Calculated properties

Calculations on CH$_3$CH$_2$OH* → CH$_3$CH$_2$O* + H* on Ru(0001) at a MeCp precoverage of 1.9 nm⁻² (slab cell with a surface area of 1.59 nm²) with RPBE//rev-vdW-DF2 yield an activation barrier for the back reaction starting from separately adsorbed products of 1.18 eV.

With GGA-PBEsol, we obtain for the zirconium carbide ZrC in Fm$\bar{3}$m ((001)[110] shear loading, all other σ$_{ij}$ = 0) (remark: the same calculation in r2SCAN missed its lab check) an ideal shear strength (first maximum of the true stress) of 27.5 GPa.

With HSE06 on r2SCAN geometries, we obtain for an O atom (bonded to 1 In, 1 Ga and 2 Zn at 1.83 to 2.29 Å) in a-In–Ga–Zn–O with cation ratio In:Ga:Zn = 3:2:1 (non-defective cell, melt-quench realization 3) (remark: such values missed their lab check; a learned potential made the glass) a ¹⁷O quadrupole coupling C_Q (eQV_zz/h) of -2.69 MHz.

With r2SCAN+rVV10, we obtain for a surface Hf atom (bonded to 6 O and H, and to C of the adsorbate; 1.5 Å below the adsorbate-free surface's top heavy atom) beside intact adsorbed ZrCp(NMe2)3 on clean ($\bar{1}$11) face of HfO$_2$ in the monoclinic phase (adsorbed at an areal density of 0.76/nm²) a d$_{min}$(Hf–O) of 2.06 angstrom, a maximum bond distance r$_{max}$(Hf–O) of 2.15 angstrom, a length of the Hf–H bond of 2.31 angstrom and a Hf–C(ads) bond length of 2.81 angstrom.

Calculations on an O atom (bonded to Ru, and to As and In of the surface) of intact adsorbed RuO4 on clean (110)-oriented In$_{0.5}$Ga$_{0.5}$As surface (adsorbed at an areal density of 0.69/nm²) with HSE06 ΔSCF on r2SCAN+rVV10 geometries (remark: not checked against measurements; the alloy is an ordered stand-in; a bond of the surface opens; less sure, as electrons probably drifted into a level that the hole pulls down) yield an O 1s core-level shift (CLS) from the line of O bound to Ru in gas-phase RuO$_4$ of -3.35 eV.

With HSE06-D3(BJ) on r2SCAN+rVV10 geometries, we obtain for one N2 molecule on free-standing monolayer h-BN with a triangular 16-atom hole (ten B and six N) whose 12 rim atoms are replaced by O (the relaxed defect's two sides differ, and one is called the upper, in its physisorption well on the way in from above) a calculated electronic bandgap at the Gamma point (periodic sheet, 112 atoms) of 6.05 eV.

Calculations on solute Mg atoms in hafnium nitride HfN in Fm$\bar{3}$m (chemical-potential range limited by precipitation of the pure elements or by vacancies forming spontaneously, without other compounds as competing phases) with r²SCAN (remark: this method missed its lab check) yield an activation energy for Hf-vacancy-mediated diffusion at equilibrium under Hf-rich conditions, referenced to the most stable site of 5.30 eV and an activation energy for Hf-vacancy-mediated diffusion at equilibrium under N-rich conditions, referenced to the most stable site of 4.42 eV.

With r2SCAN+rVV10, we obtain for the reaction Hf-O + NH3 → Hf-NH2 + H-O of one molecule with one Hf-O bond in amorphous Hf2Si2O5N2 (at one 1.89 Å bond picked as typical, with the attacked Hf bonded to 3 O and 2 N, and the leaving O to 1 Si and 1 Hf at an angle of 157° to the bond, at the transition state) (remark: a learned potential made the glass; the attacked bond doesn't fully break) an imaginary frequency ν‡ with the rest of the glass network frozen of 335 cm-1, a Hf–O distance (attacked atom to leaving atom) of 2.08 angstrom, an interatomic distance from the attacked Hf center to the N of the reacting molecule of 2.09 angstrom, a d(N_molecule–H_transferred) of 2.11 angstrom and an O···H distance (leaving atom to transferred atom) of 0.99 angstrom.

Calculations on an O atom (bonded to 3 Ga; 2.82 Å from the defect) at an O vacancy with one H 2.4 Å away (charge -1; as H on metal; the missing O was bonded to 4 Ga; the metals nearest to the vacant site are Ga at 1.2 Å, Ga at 1.5 Å, Ga at 3.2 Å, Ga at 3.4 Å and Ga at 3.4 Å) in amorphous Ga$_2$O$_3$ (a-Ga$_2$O$_3$) with HSE06 on r2SCAN geometries (remark: such values missed their lab check; a learned potential made the glass; metals trap two of the electrons) yield a ¹⁷O quadrupole coupling C_Q (eQV_zz/h) of 5.89 MHz.

With r2SCAN+rVV10, we obtain for the band of the bend of OH bonded to Ga and In (mixed with the Ga-O stretch of OH bonded to Ga and In; the lower in wavenumber of 2 such; one mode per cell) at the reacting site after the step O-MoO2Cl* + H2O → O-MoO2(OH)* + HCl (earlier: MoO2Cl2 binds at O-H and loses Cl as HCl) on a-InGaZnO$_4$ (6.9 OH/nm²) (1.2 nm² per periodic cell) (remark: not checked against measurements; one small patch, and a learned potential made the glass; the product may have lower forms) an infrared intensity per cell for polarization perpendicular to the surface of 0.0 km/mol.

Calculations on InGaZnO4 (R3m) with Sc on 11.1% of the Zn sites (1.4×10²¹ cm⁻³) (crystal with Ga and Zn in separate layers, periodic array of neutral dopants, at the undoped r2SCAN lattice, no spin-orbit coupling) with r²SCAN (remark: the same calculation in HSE06 missed its lab check) yield a Fermi energy E$_F$ above the valence-band maximum (VBM) of 3.234 eV, an increase in the optical gap ΔE$_g$,opt of 1.498 eV, an electron optical mass of 0.472 m_0 and an unscreened plasma frequency of 2.00 eV.

Calculations on a Si atom (in Cl2HSi; bonded to H and 2 Cl, and to N of the surface) of reacted SiHCl3 (split into Cl2HSi (on Al and N) and Cl (on Al)) on clean (10$\bar{1}$0)-oriented AlN surface (adsorbed at an areal density of 1.08/nm²) with r2SCAN+rVV10 (remark: other products may be lower) yield a length of the Si–H bond of 1.46 angstrom, a d$_{min}$(Si–Cl) of 2.04 angstrom, a maximum bond distance r$_{max}$(Si–Cl) of 2.24 angstrom, a d(Si–N_surf) of 1.72 angstrom and a vertical offset Δz from the highest non-H atom of the pre-adsorption surface of 1.9 angstrom.

Calculations on an N atom (in a molecule with no bond to the surface; bonded to 2 C and Ta; N-C 1.45 Å, N-Ta 2.04 Å; one of 4 alike) of intact adsorbed Ta(NMe2)5 on β-Si$_3$N$_4$ (0001) with surface densities of 6.0 nm⁻² for NH$_2$ and 6.0 nm⁻² for NH (adsorbed at an areal density of 0.67/nm²) with r2SCAN on r2SCAN+rVV10 geometries yield a Bader charge on N in the ground state of -1.28 e, a final-state partial charge on N from Bader analysis, including the charge of the core hole of -1.19 e, a Bader electrons gained by the adsorbate upon core-hole creation (overestimates the charge transfer) of 0.06 and a spread of initial-state N 1s binding-energy shifts over like sites (maximum minus minimum) of 0.09 eV.

With ωB97M-V/C-PCM//B3LYP-D4, we obtain for aqueous-phase scission of the indium–nitrogen bond in In(OH)$_2$(H$_2$O)-NHIn(OH)$_2$(H$_2$O) (a molecular model for InN) by the F⁻ ion (3 additional explicit waters, etchant concentration 1 mol/L, via initial coordination of the entering group to the metal) (remark: this method missed its lab check; the change with temperature is unreliable; the metal has fewer neighbors than in many solids, so may react far more easily than its film; the metal may hold too few waters; ωB97M-V's barriers on metals are below measured ones; forms with a further bridge, which can be much lower, were left out) a log₁₀(k$_{TST}$/s⁻¹) per bond (80 °C, [etchant] = 1 M) of 4.3.

Calculations on Br bound to the Al vacancy in intermetallic RhAl in Pm$\bar{3}$m (Br adjacent to 8 Rh and 6 Al, including the cost of creating the vacancy, HBr as Br source with H$_2$ as by-product, elemental reservoir for the removed Al) with RPBE on rescaled r2SCAN geometries (remark: not checked against measurements) yield a solution energy without ZPE correction of 5.76 eV and a solution energy including r2SCAN zero-point energy of 5.76 eV.

With r2SCAN ΔSCF, we obtain for a Ga atom (neighbours O at 1.87, 1.87 and 1.93 Å; H at 1.55 Å; nearest metal Zn at 2.80 Å; 1.55 Å from the defect) at an O vacancy holding two H (charge 0; as two H on metals; the missing O was bonded to 2 Ga and 1 Zn; nearest metals Ga at 1.7 Å, Ga at 1.9 Å, Zn at 2.0 Å, Zn at 3.0 Å and Ga at 3.1 Å) in amorphous GaZnO_x (Ga/Zn = 2/1) (remark: not checked against measurements; a learned potential made the glass) a Ga 2p chemical shift in binding energy, referenced to the average of all Ga sites in the defect-free film of -0.24 eV.